the gas-phase reaction Zr(NHtBu)(NMe2)3 → Zr(NH2)(NMe2)3 + Me2C=CH2 | transition-state theory on PBE0-D3(BJ) (remark: not checked against measurements) | log10 of the high-pressure-limit unimolecular rate constant k∞ in s⁻¹ at 200 °C: -17.3 | log10 of the high-pressure-limit unimolecular rate constant k∞ in s⁻¹ at 300 °C: -12.0 | log10 of the high-pressure-limit unimolecular rate constant k∞ in s⁻¹ at 400 °C: -8.2
gas-phase reaction Si(iPr)Cl3 → SiHCl3 + propene | transition-state theory on ωB97M(2)//PBE0-D3(BJ) (remark: not checked against measurements) | log10 of the high-pressure-limit unimolecular rate constant k∞ in s⁻¹ at 200 °C: -25.9 | log10 of the high-pressure-limit unimolecular rate constant k∞ in s⁻¹ at 300 °C: -19.1 | log10 of the high-pressure-limit unimolecular rate constant k∞ in s⁻¹ at 400 °C: -14.3
gas-phase reaction Lu(OiPr)3 → LuH(OiPr)2 + Me2CO | transition-state theory on CCSD(T)//PBE0-D3(BJ) (remark: not checked against measurements; the saddle lies below the separated products) | log10 of the high-pressure-limit unimolecular rate constant k∞ in s⁻¹ at 200 °C: -5.4 | log10 of the high-pressure-limit unimolecular rate constant k∞ in s⁻¹ at 300 °C: -1.1 | log10 of the high-pressure-limit unimolecular rate constant k∞ in s⁻¹ at 400 °C: 1.9
gas-phase reaction SiCl3(NEt2) → SiCl3(NHEt) + C2H4 | transition-state theory on CCSD(T)//PBE0-D3(BJ) (remark: not checked against measurements) | log10 of the high-pressure-limit unimolecular rate constant k∞ in s⁻¹ at 200 °C: -20.7 | log10 of the high-pressure-limit unimolecular rate constant k∞ in s⁻¹ at 300 °C: -14.6 | log10 of the high-pressure-limit unimolecular rate constant k∞ in s⁻¹ at 400 °C: -10.4
gas-phase reaction PH2(OiPr) → PH2(OH) + propene | transition-state theory on PBE0-D3(BJ) (remark: not checked against measurements) | log10 of the high-pressure-limit unimolecular rate constant k∞ in s⁻¹ at 200 °C: -12.1 | log10 of the high-pressure-limit unimolecular rate constant k∞ in s⁻¹ at 300 °C: -7.5 | log10 of the high-pressure-limit unimolecular rate constant k∞ in s⁻¹ at 400 °C: -4.3
gas-phase reaction InCl2(NHiPr) → InHCl2 + HN=CMe2 | transition-state theory on ωB97M(2)//PBE0-D3(BJ) (remark: not checked against measurements) | log10 of the high-pressure-limit unimolecular rate constant k∞ in s⁻¹ at 200 °C: -2.4 | log10 of the high-pressure-limit unimolecular rate constant k∞ in s⁻¹ at 300 °C: 0.3 | log10 of the high-pressure-limit unimolecular rate constant k∞ in s⁻¹ at 400 °C: 2.2
gas-phase reaction Hf(MeCp)(OtBu)3 → Hf(MeCp)(OH)(OtBu)2 + Me2C=CH2 | transition-state theory on ωB97M(2)//PBE0-D3(BJ) (remark: not checked against measurements) | log10 of the high-pressure-limit unimolecular rate constant k∞ in s⁻¹ at 200 °C: -14.8 | log10 of the high-pressure-limit unimolecular rate constant k∞ in s⁻¹ at 300 °C: -9.9 | log10 of the high-pressure-limit unimolecular rate constant k∞ in s⁻¹ at 400 °C: -6.4
gas-phase reaction GeH3(OMe) → GeH2 + MeOH | transition-state theory on r2SCAN-D4//PBE0-D3(BJ) (remark: not checked against measurements) | log10 of the high-pressure-limit unimolecular rate constant k∞ in s⁻¹ at 200 °C: -10.4 | log10 of the high-pressure-limit unimolecular rate constant k∞ in s⁻¹ at 300 °C: -6.2 | log10 of the high-pressure-limit unimolecular rate constant k∞ in s⁻¹ at 400 °C: -3.3